Computed values

crystal & space group & case & method & remark & result \\
\hline
monoclinic SrMgAg$_{2}$AlIn & C2/m & - & AM05 & doubtful: it includes the strain energy of another functional's geometry & enthalpy of formation -0.24 eV per atom \\
hexagonal Zr$_{6}$Ga$_{2}$P & P-62m & - & r2SCAN & - & intrinsic resistivity at 300 K 58.0 uOhm cm \\
tetragonal YZr$_{2}$Ni & P4mm & - & HSE06 & - & calculated energy gap 0.00 eV \\
monoclinic Na$_{2}$AuCoO$_{4}$ & Cm & -0.75% biaxial strain in the (100) plane & r2SCAN+rVV10 & - & highest spin moment of any atom 1.616 μ_B; E(ε) − E(0) 0.545 meV atom⁻¹; mean biaxial stress (tension positive) -0.893 GPa \\
orthorhombic Cd$_{2}$SrS$_{3}$ & Immm & - & r2SCAN & without LO-TO splitting & top zone-centre optical mode 279 cm-1 \\
monoclinic Ga$_{2}$AlN$_{2}$Sb & Cm & - & HSE06 & - & mean atomic volume 15.2 Å³ per atom \\
Rb2S & P42/mnm & - & HSE06 & - & calculated min. direct gap 2.085 eV \\
trigonal ordered Hf$_{0.5}$Ti$_{1.5}$SiC$_{3}$ & P3m1 & +0.75% biaxial strain in the (0001) plane & PET-OMat-S (machine-learned potential) & - & E(ε) − E(0) 1.325 meV atom⁻¹; mean biaxial stress (tension positive) 2.190 GPa \\
Cu4SiGeSe6 & Cm & - & PET-OMat-S (machine-learned potential) & - & enthalpy of formation -0.26 eV per atom \\
tetragonal Sn$_{3}$HfO$_{8}$ & P-4m2 & at 2.5 GPa & HSE06 & - & calculated energy gap 4.17 eV \\
monoclinic AlBiO$_{3}$ & C2/m & - & evGW0@r2SCAN & - & calculated min. direct gap 4.741 eV \\
monoclinic scandium orthoniobate (ScNbO$_{4}$) & C2/m & - & HSE06 & without LO-TO splitting & top zone-centre optical mode 886 cm-1 \\
orthorhombic La$_{2}$Ir$_{2}$Ni & Immm & +4.5% biaxial strain in the (001) plane & PBEsol & - & calculated energy gap 0.00 eV \\
monoclinic Li$_{6}$YLuAs$_{4}$ & C2/m & - & HSE06 & - & volumetric mass density 4.900 g/cm^3; mean nearest-neighbour distance 2.601 Å; lattice parameter along the a axis 15.28 Å; b 4.198 Å; cell length c 7.267 Å; lattice angle β of the conventional cell 118.4 deg \\
orthorhombic Ti$_{4}$Ru$_{3}$Ag & Pmmm & on the lattice of Ti4Ru3Cu & optB88-vdW & - & density of states within about 0.2 eV of the Fermi energy 0.645 states/eV per atom \\
orthorhombic K$_{2}$NaBr$_{3}$ & Immm & - & vdW-DF & - & hole effective mass (harmonic mean over directions) 1.443 m0; G$_{Hill}$ 9.77 GPa; Young's modulus E in the Hill approximation 24.86 GPa; largest normal-mode wavenumber at the simulation cell's Brillouin-zone center 162.2 cm-1; isotropic Poisson ratio (VRH) 0.273; longitudinal wave speed c$_{L}$ in a polycrystal 3.389 km/s \\
rhombohedral KNa$_{2}$Au$_{3}$SbAs & R3m & - & r2SCAN & without LO-TO splitting & top zone-centre optical mode 222 cm-1 \\
monoclinic mercuric cyanamide (HgCN$_{2}$) & P2$_{1}$/c & +3% biaxial strain in the (010) plane, other dimensions held & rVV10 & without LO-TO splitting & top zone-centre optical mode 2031 cm-1 \\
Sr2Nb2O7 & Cmc21 & - & HSE06 & - & enthalpy of formation -3.03 eV per atom \\
Al4PAs3 & Pmm2 & -3% uniaxial strain along [001] & GFN1-xTB (tight binding) & - & E(ε) − E(0) 3.024 meV atom⁻¹; uniaxial stress (+ tensile, − compressive) -1.416 GPa \\
ErFe2Si2 & No. 139 & under biaxial strain of -2% in the (001) plane & MS-B86bl & - & spin polarisation in the vicinity of the Fermi level -76.30 %; highest spin moment of any atom 2.641 μ_B \\
YAl3Hf2N4 & Cm & - & BEEF-vdW & - & mean atomic volume 13.1 Å³ per atom \\
Ba6STeSe4 & C2/m, #12 & - & PET-MAD-S 1.6 (machine-learned potential) & - & mean atomic volume 37.0 Å³ per atom \\
tetragonal GaAl$_{6}$P$_{7}$ & I-4m2 & - & LDA & - & enthalpy of formation -0.58 eV per atom \\
Co3Ga2Ge & Cmmm & - & HSE06 & - & frequency of the lowest Γ-point optical mode (negative values denote imaginary frequencies) 122.4 cm-1 \\
Ti6InGaN2 & Fm-3m & - & LAK & doubtful: the cell and its end members may not have kept one structure & formation energy referenced to the Pm-3m phases of Ti$_{3}$InN and Ti$_{3}$GaN 9.705 meV atom⁻¹ \\
monoclinic Cu$_{2}$CdSnTeS$_{3}$ & Cm & - & r2SCAN+D3(BJ) & doubtful: the gap is so narrow that the bands may be inverted & hole effective mass (harmonic mean over directions) 0.205 m0 \\
Sn2PtS3Se3 & Cm & -1% biaxial strain in the (001) plane & r2SCAN+rVV10 & - & calculated min. direct gap 1.384 eV \\
Sc2InN3 & Immm & +1% uniaxial strain along [100] & r2SCAN & - & lattice parameter along the a axis 3.270 Å; b 4.552 Å; cell length c 9.636 Å; volumetric mass density 5.713 g/cm^3; mean nearest-neighbour distance 2.248 Å; d$_{min}$(Sc–first shell) 2.233 Å \\
trigonal In$_{4}$N$_{3}$As & P3m1 & -3.6% uniaxial strain along [0001] & SOGGA & - & uniaxial stress (+ tensile, − compressive) -4.633 GPa \\
rhombohedral Ti$_{2}$PdN & R-3m & - & PBEsol & - & frequency of the lowest Γ-point optical mode (negative values denote imaginary frequencies) 100.5 cm-1; ρ$_{ph}$(300 K) in the ab plane 18.14 uOhm cm; phonon contribution to the c-axis resistivity at 300 K 56.52 uOhm cm; EPC constant λ 0.318; electron MFP at 300 K 6.163 nm \\
orthorhombic HfTaWMo & Cmm2 & on the lattice of TiTaWMo & r2SCAN & - & EPC constant λ 0.664; electron MFP at 300 K 5.780 nm \\